Simulation summary

crystal & symmetry & case & functional & result \\
\hline
Ba$_2$PCl & R$\bar{3}$m & - & r²SCAN+rVV10 & vibrational Helmholtz free energy at 50 K 21 meV per atom; vibrational Helmholtz free energy at 100 K 15 meV per atom; vibrational Helmholtz free energy at 200 K -12 meV per atom; vibrational Helmholtz free energy at 298 K -50 meV per atom; vibrational Helmholtz free energy at 600 K -212 meV per atom; vibrational Helmholtz free energy at 1000 K -486 meV per atom \\
KMgSb & P4/nmm & - & r²SCAN+SOC & electrical conductivity per relaxation time σ/τ of the undoped material at 900 K 0.00043 ×10¹⁸ per Ω m s \\
ordered In$_{0.5}$Al$_{0.5}$Sb & P$\bar{4}$m2 & - & r²SCAN+rVV10 & Δa/a$_0$ in percent at a ΔV/V$_0$ of 1% 0.33; percent change in lattice parameter c per 1% change in volume 0.33 \\
Ag2HgSiTe2Se2 & C2 & electrons & HSE06+SOC & (S²σ/τ)_max at T = 300 K subject to abs(S) ≥ 100 μV/K 1.4 ×10¹⁰ W/(m K² s); (S²σ/τ)_max at T = 600 K subject to abs(S) ≥ 100 μV/K 15 ×10¹⁰ W/(m K² s) \\
SrV6O11 & Cmcm & - & r²SCAN+U & net magnetization 0.33 μ_B/atom \\
NaNpO2(CO3) & Pmn21 & - & r²SCAN and HSE06 & 44 component of the elastic stiffness tensor in Voigt notation 12.7 GPa; 55 component of the elastic stiffness tensor in Voigt notation 5.8 GPa; 66 component of the elastic stiffness tensor in Voigt notation 43.3 GPa \\
Sr2SiO4 & Fddd & holes & HSE06+SOC & Seebeck coefficient α for a doping density of 1e+18/cm³ at 600 K 768 uV/K; Seebeck coefficient α for a doping density of 1e+19/cm³ at 600 K 570 uV/K; Seebeck coefficient α for a doping density of 1e+20/cm³ at 600 K 372 uV/K; Seebeck coefficient α for a doping density of 1e+21/cm³ at 600 K 176 uV/K \\
LiLa$_4$AuO$_8$ & Cmmm & at 300 kelvin & r2SCAN & κ$_L$ ∥ a (within one 100 nm grain) 4.3 W m⁻¹ K⁻¹; lattice thermal conductivity κ$_L$ of an individual 100 nm crystallite along the b axis 2.7 W m⁻¹ K⁻¹; c-axis lattice thermal conductivity of a single 100 nm grain 4.2 W m⁻¹ K⁻¹ \\
half-Heusler TiNiGe & F-43m & at 600 K & r2SCAN & lattice thermal conductivity 13 W m⁻¹ K⁻¹; lattice thermal conductivity κ$_{pure}$ of isotopically pure material 14 W m⁻¹ K⁻¹; lattice thermal conductivity including grain-boundary scattering (100 nm grains) 9.1 W m⁻¹ K⁻¹; lattice thermal diffusivity α$_L$ 4.7 mm²/s; C$_V$/V 2.73 MJ/(m³ K); C$_v$-weighted anharmonic phonon linewidth as % of frequency 0.70 \\
Zn$_2$OSe & I$\bar{4}$2d & at 300 kelvin & r2SCAN & median mean free path (MFP) of heat-conducting phonons 94 nm; median v$_g$ of heat-carrying phonons 2.4 km s⁻¹; median phonon lifetime (heat-carrying modes) 37 ps \\
C$_6$H$_6$Li$_2$O$_6$ & C2/m & - & r²SCAN and r²SCAN+rVV10 & ε$_s$ 5.9 \\
NaCl-type yttrium monoantimonide & - & - & HSE06+SOC & intrinsic carrier concentration n$_i$ at T = 300 K 3.9e+20 cm^-3; intrinsic carrier concentration n$_i$ at T = 600 K 4e+20 cm^-3; intrinsic carrier concentration n$_i$ at T = 900 K 4.2e+20 cm^-3 \\